Calculated properties

crystal; symmetry; case; observed; theory; remark; result
Ba2Ag4InSn3; C222; cadmium on the tin site (Cd_{Sn}) (5-fold site), 1-in-9 replacement; -; HISS; -; density of electronic states g(E) within roughly 0.4 eV on either side of the Fermi level 0.409 states/eV per atom
TaNbMoMn(110) slab; P4mm; 11.0 Å thin film; -; HSE06 hybrid DFT; doubtful: it includes the strain energy of another functional's geometry; γ_surf 3.03 J m⁻²
LaIrZn; P-6m2; -; -; r2SCAN meta-GGA; -; V/N 22.0 Å3/atom
Zr3C2; R-3m; (11-20) surface, 5.0 Å film; -; DFT-LDA; doubtful: it includes the strain energy of another functional's geometry; γ_surf 2.91 J m⁻²
CoGa2(001) slab; Cmcm; 17.2 Å thin film; -; DFT (PBEsol); -; calculated electronic band gap 0.00 eV
YAuO2(10-10) slab; P63/mmc; 6.1 Å thin film; -; DFT (PBEsol); -; γ_surf 0.71 J m⁻²
ScZrRuIr; F-43m; -; -; r2SCAN meta-GGA; -; density of electronic states g(E) within roughly 0.2 eV on either side of the Fermi level 0.235 states/eV per atom
Na2SiN2; C2/m; -; -; SevenNet-0 (machine-learned potential); doubtful; V/N 15.3 Å3/atom
VWSn; I4/mmm; -; -; DFT (PBEsol); -; "a-axis length 3.152 Å; length of lattice vector c 21.26 Å; volumetric mass density 11.12 g/cc; mean distance to the closest neighbouring atom 2.684 Å; separation of the closest pair of atoms 2.623 Å"
Fe3Ge; Pm-3m; Pt substituting for Ge, 1 in 8; -; LDA (VWN); -; "density of electronic states g(E) within roughly 0.4 eV on either side of the Fermi level 0.990 states/eV per atom; spin polarisation in the vicinity of the Fermi level -34.84 %; total spin magnetic moment of the cell 50.98 μB; highest spin moment of any atom 2.150 μB"
BSeS; P-1; -; -; DFT-LDA; -; hole eff. mass (directional harmonic avg.) 0.598 m_e
ZnSe; R3m; (11-20) surface, 8.0 Å film; ZnSe (F-43m): ionisation energy = 6.7 eV (approximate value); HSEsol; -; VBM depth below vacuum 6.48 eV